{"formula": "antiperovskite Lu3AlC", "xc": "r²SCAN", "ΔHf [eV per atom]": -0.60}
{"formula": "monoclinic MnPtSe4", "sg": "C2/m, No. 12", "xc": "r²SCAN+rVV10", "ΔHf [eV per atom]": -0.54}
{"formula": "Sb2S2Te", "case": "nanosheet", "xc": "HSE12s", "calculated VBM–CBM gap [eV]": 1.48}
{"formula": "rhombohedral CdHgC2N4", "sg": "R-3m, No. 166", "case": "2 + 2 superlattice", "xc": "DFT-LDA", "remark": "doubtful", "orientationally averaged effective hole mass (harmonic average) [mₑ]": 1.043}
{"formula": "monoclinic Ta2NiRh", "sg": "P2/m, No. 10", "case": "4 + 4 superlattice", "xc": "DFT-LDA", "electronic density of states near the Fermi level (within about 0.4 eV) [states/eV per atom]": 0.955}
{"formula": "cubic perovskite BaNbO3", "sg": "Pm-3m", "xc": "RPA@r²SCAN", "ΔHf [eV per atom]": -3.06}
{"formula": "orthorhombic LaYMnRh2", "sg": "Pmmn, No. 59", "case": "2 + 2 superlattice", "xc": "BEEF-vdW", "net magnetization [μB/atom]": 0.77}
{"formula": "cubic Cr3Sn", "sg": "Pm-3n, No. 223", "xc": "r²SCAN-L", "remark": "doubtful: it includes the strain energy of another functional's geometry", "ΔHf [eV per atom]": 0.35}
{"formula": "monoclinic USbAsO6", "sg": "Cm, No. 8", "case": "1 + 1 superlattice", "xc": "r²SCAN+D3(BJ)", "V/N [Å3/atom]": 14.3}
{"formula": "rhombohedral CdHgSe2", "sg": "R-3m, No. 166", "xc": "r²SCAN", "a [Å]": 4.043, "unit-cell parameter c [Å]": 19.82, "crystal density [g/cc]": 8.360, "average nearest-neighbor distance [Å]": 2.849, "average nearest-neighbor distance around Se (CN = 6) [Å]": 2.860}
{"formula": "cubic NbCo2Ga", "sg": "Fm-3m, No. 225", "xc": "MS1", "electronic density of states near the Fermi level (within about 0.4 eV) [states/eV per atom]": 0.270, "spin polarisation near the Fermi level [%]": 65.78, "maximum site-projected spin moment [μB]": 1.148}
{"formula": "hexagonal Ni3Cd", "sg": "P6_3/mmc, No. 194", "xc": "MACE-MPA-0 (machine-learned potential)", "V/N [Å3/atom]": 13.1}
{"formula": "TaNb3Co2Ni2", "sg": "Cm", "case": "2 + 2 superlattice", "xc": "r²SCAN", "crystal density [g/cc]": 10.14, "average nearest-neighbor distance [Å]": 2.527, "a [Å]": 11.52, "b [Å]": 6.261, "unit-cell parameter c [Å]": 6.313, "β (conventional cell) [°]": 90.15}
{"formula": "monoclinic Zr6Ga2CN", "sg": "C2/m, No. 12", "case": "1 + 1 superlattice", "xc": "SevenNet-0 (machine-learned potential)", "bulk elastic modulus [GPa]": 118}
{"formula": "tetragonal NdReGe", "sg": "P4/nmm, No. 129", "xc": "r²SCAN+SOC", "maximum site-projected spin moment [μB]": 2.872, "maximum on-site orbital magnetic moment (absolute value) [μB]": 0.632}
{"formula": "cubic Ba4Mg3Cd", "sg": "Im-3m, No. 229", "xc": "r²SCAN", "V/N [Å3/atom]": 40.9}
{"formula": "NbSeTe", "case": "nanosheet, two layers, parallel, Se over Nb", "xc": "r²SCAN+rVV10", "remark": "doubtful", "work function φ [eV]": 5.23}
{"formula": "cubic CsKRuI6", "sg": "F-43m, No. 216", "case": "1 + 1 superlattice", "xc": "PBEsol+DMFT", "largest screened d-shell local moment in the paramagnetic phase [μB]": 1.766, "maximum equal-time d-shell moment [μB]": 2.146}
{"formula": "monoclinic Mo3WTe2S2Se4", "sg": "Pm, No. 6", "case": "2 + 2 superlattice", "xc": "r²SCAN+rVV10", "calculated VBM–CBM gap [eV]": 0.62}
{"formula": "rhombohedral NbMoS4", "sg": "R-3m, No. 166", "case": "2 + 2 superlattice", "xc": "r²SCAN+D3(BJ)", "crystal density [g/cc]": 4.664, "average nearest-neighbor distance [Å]": 2.443, "a [Å]": 3.289, "unit-cell parameter c [Å]": 72.33, "average nearest-neighbor distance around Nb (CN = 6) [Å]": 2.457, "average nearest-neighbor distance around Mo (CN = 6) [Å]": 2.428}
{"formula": "YPt2Ge", "sg": "P63/mmc", "xc": "optB88-vdW", "electronic density of states near the Fermi level (within about 0.4 eV) [states/eV per atom]": 0.427}
{"formula": "Cd2Mg4S2Te3Se", "sg": "Cm", "xc": "GGA-PBEsol", "ΔHf [eV per atom]": -0.86}
{"formula": "HfTiN", "sg": "P2/m", "xc": "SevenNet-l3i5 (machine-learned potential)", "V/N [Å3/atom]": 14.2}
{"formula": "MgAuB4", "sg": "P6/mmm", "case": "2 + 2 superlattice", "xc": "r²SCAN", "calculated VBM–CBM gap [eV]": 0.00}
{"formula": "orthorhombic NbW3", "sg": "Immm, No. 71", "xc": "PET-OMat-S (machine-learned potential)", "ΔHf [eV per atom]": -0.04}
{"formula": "tetragonal Fe2CoPt2Ni", "sg": "P4mm, No. 99", "xc": "r²SCAN", "net magnetization [μB/atom]": 1.62}
{"formula": "orthorhombic HfZrNb2", "sg": "Cmm2, No. 35", "xc": "HSE", "calculated VBM–CBM gap [eV]": 0.00}
{"formula": "LaFI2", "case": "nanosheet, two layers, parallel, I over La", "xc": "r²SCAN+D3(BJ)", "conduction band minimum below the vacuum level [eV]": 3.70}
{"formula": "Sc6Ru4FeCo", "sg": "P4/mmm", "case": "1 + 1 superlattice", "xc": "PBEsol+SOC", "remark": "doubtful", "electronic density of states near the Fermi level (within about 0.4 eV) [states/eV per atom]": 0.877}
{"formula": "orthorhombic AgGa3AsPSe2", "sg": "Pmm2, No. 25", "case": "1 + 1 superlattice", "xc": "PET-MAD-S 1.6 (machine-learned potential)", "V/N [Å3/atom]": 23.2}
{"formula": "monoclinic Mg3Cd3Se2Te4", "sg": "Cm, No. 8", "xc": "PET-OMat-S (machine-learned potential)", "Debye temperature from elastic constants [K]": 183.0}
{"formula": "monoclinic HfZrB", "sg": "P2/c, No. 13", "case": "2 + 2 superlattice", "xc": "GGA-PBEsol", "ΔHf [eV per atom]": -0.52}